Simulation summary

According to ωB97M-V//ωB97X-D3(BJ), the gas-phase dissociation ZnEt2(OH2)⁺ → ZnEt(OH2) + C2H5⁺ (remark: not checked against measurements) has a dissociation energy at 0 K of 3.35 eV.
At the r2SCAN+rVV10 level, the reaction C6H11O* + H2 → C6H12O + H* at a full inhibitor layer of 3-hexyne (bound by hexyne + H* → C6H11*; 2.7 per nm²) on amorphous TiO2 with 4.1 OH per nm² (1.46 nm² cell) (remark: this method missed its lab check on layers' densities and losses; one patch of a glass that a learned potential made) shows an activation barrier (from the adsorbed state) of 1.51 eV, a transition-state energy (relative to the separated reactants) of 1.45 eV, a reaction energy (from the separated reactants to the adsorbed products) of 1.20 eV, a reaction energy (from the separated reactants to the separated products) of 2.09 eV and a desorption energy of the gaseous product of 0.89 eV.
According to rev-vdW-DF2//r2SCAN+rVV10, the reaction O-H* + Hf(NMe2)4 → O-Hf(NMe2)3* + HNMe2 (Hf(NMe2)4 = tetrakis(dimethylamido)hafnium) at a full inhibitor layer of 1,2,4-triazole (bound by triazole + OH* → C2H2N3* + H2O; 3.4 per nm²), less one molecule per cell, on a-SiO2 with a surface OH coverage of 4.1 per nm² (cell footprint 1.45 nm²) (remark: not checked against measurements; one patch of a glass that a learned potential made; the slab has a lower form) has a reaction energy (from the separated reactants to the adsorbed products) of -1.30 eV and a reaction energy (from the separated reactants to the separated products) of -1.06 eV.
At the PBEsol + Boltzmann transport level, hcp Ru(0001) with a flat, clean surface (primitive surface mesh) (remark: the same calculation in r2SCAN missed its lab check) shows a diffuseness 1 - p of electron scattering (share of drift momentum lost, 0 if specular) of 0.033, an added resistivity times thickness per surface of a thick film of 0.24 μΩ cm nm, a diffuseness 1 - p of electron scattering (share of drift momentum lost, 0 if specular) (before relaxation) of 0.034 and an added resistivity times thickness per surface of a thick film (if it were fully diffuse) of 7.19 μΩ cm nm.
According to DFT-r2SCAN, a Zn atom (bonded to 5 O; to 4 O without the defect; 3.78 Å from the defect) at interstitial H (charge -1; as a hydroxyl; nearest metals Zn at 2.3 Å, Ga at 2.4 Å, Zn at 2.6 Å, Ga at 2.7 Å and Zn at 2.7 Å) in InGaZnO4 in the amorphous state (remark: such values missed their lab check; a learned potential made the glass; the structure isn't a minimum in HSE06; it may ionize in a larger cell; metals trap two of the electrons, and in HSE06 such forms are almost never as stable as charge +1; includes a lasting rearrangement of the glass) has a quadrupole coupling C_Q of ⁶⁷Zn of -20.7 MHz and a field-gradient asymmetry η of 0.82.
According to DFT-PBEsol, magnesium cluster (n = 2) on a bare TiN(111) substrate with an titanium-terminated surface (lowest total energy among the structures sampled, no cluster-surface reaction) (remark: the same calculation in r2SCAN+rVV10 missed its lab check; the program warned about an electronic state; the slab's magnetism may be an artefact) has a binding energy per atom against isolated adatoms (positive if bound) of 0.01 eV and an energy to detach one atom as an isolated adatom of 0.02 eV.
At the transition-state theory on rev-vdW-DF2//r2SCAN+rVV10 level, 2,2,6,6-tetramethyl-3,5-heptanedione (enol) adsorbed on clean W(110) (cell footprint 1.48 nm²) (remark: this method missed its lab check on desorption) shows a Arrhenius activation energy of molecular desorption (250 °C) of 2.75 eV, a log10 of the rate constant of molecular desorption in s⁻¹ (150 °C) of -12.2, a log10 of the rate constant of molecular desorption in s⁻¹ (250 °C) of -5.9, a log10 of the rate constant of molecular desorption in s⁻¹ (350 °C) of -1.7 and a log10 of the rate constant of molecular desorption in s⁻¹ (450 °C) of 1.4.
According to scalar-relativistic r2SCAN, a free pair of neutral boron and niobium atoms (lowest state identified, spin-unrestricted SCF) has an expectation value of S² (1.5 Å apart) of 2.01 and an expectation value of S² (1.6 Å apart) of 2.01.
According to rev-vdW-DF2, PH* dissociation to H* and P* on the Ni/Si-terminated NiSi(111) surface (remark: not checked against measurements) has a reaction energy (each species adsorbed separately) of -0.83 eV.
According to DFT-PBEsol, tetragonal (P42/nmc) Hf0.5Zr0.5O2 with Al on 6.25% of the cation sites and compensating vacancies on 1.56% of the O sites (clamped to the polar phase's (111) plane at -2% biaxial strain, in its own lowest orientation, one quasi-random Hf15Zr15Al2O63 cell) (remark: the same calculation in r2SCAN+rVV10 missed its lab check; the tetragonal cell is distorted, and is tetragonal only on average) has a mean static permittivity (at fixed strain) of 30.2, a static permittivity normal to the film (at fixed strain, with its fourfold axis at about 55° to the film's normal) of 24.0, a lowest principal static permittivity (at fixed strain) of 19.5, a middle principal static permittivity (at fixed strain) of 25.7 and a highest principal static permittivity (at fixed strain) of 45.4.
At the r2SCAN on r2SCAN+rVV10 geometries level, the reaction Si-C + HF → Si-F + H-C of one molecule with one Si-C bond in non-crystalline silicon oxycarbide containing 9 atom % C but no H (simulation cell Si42C10O64) (at one 1.97 Å Si–C bond selected for a low transition-state energy, attacked Si coordinated by 2 O and 2 C, leaving C by 4 Si at 84°, 104° and 129° to that bond) (remark: not checked against measurements; the glass is a bond-switching model) shows an energy of the molecule beside the bond before it reacts (relative to the free gas and the empty glass) of -0.41 eV.
According to DFT-r2SCAN, the (101)[010] STGB in β-Sn (remark: not checked against measurements; r2SCAN puts another bulk phase lower; the cut leaves faces that lie above the crystal's plain ones) has a work of separation of 0.89 J/m².